1. NbW2CrP2(110) surface in P4mm, tetragonal, thickness t = 6.8 Å: DFT-PBE (remark: doubtful) average nearest-neighbor distance 2.425 Å, film thickness (nucleus to nucleus) 5.554 Å, minimum distance between any two atoms 2.323 Å
2. CsCl-type RuAl(110) surface, thickness t = 12.6 Å: DFT-PBEsol average nearest-neighbor distance 2.567 Å, film thickness (nucleus to nucleus) 10.49 Å, minimum distance between any two atoms 2.562 Å
3. PbSiGe2 in R3m, (11-20) surface, 6.3 Å film: DFT-PBEsol average nearest-neighbor distance 2.529 Å, film thickness (nucleus to nucleus) 5.095 Å, minimum distance between any two atoms 2.430 Å
4. L11 CoPt(11-20) surface in R-3m, rhombohedral, thickness t = 6.7 Å: DFT-PBEsol average nearest-neighbor distance 2.499 Å, film thickness (nucleus to nucleus) 5.251 Å, minimum distance between any two atoms 2.391 Å